DFT results

Compound  Space group  Case  Theory  Remark  Result
tetragonal UIr2Si2  #129  (100) surface, 8.1 Å thick film  HSE  not the ground state; doubtful  electron work function 4.50 eV
hexagonal NaGeP  #186  -  r2SCAN+rVV10  -  computed min. direct gap 1.668 eV
cubic MgRh2Al  #225  neutral oxygen in an interstitial position, calculated in a cell of 32 atoms  DFT-LDA  -  density of electronic states g(E) within roughly 0.4 eV on either side of the Fermi level 0.299 states/eV per atom
hexagonal Pt5In  #189  silver-for-platinum substitution (next to 2 In and 10 Pt), on 1 of 30 sublattice sites  HSE  doubtful: it includes the strain energy of another functional's geometry  energy of substitution 0.22 eV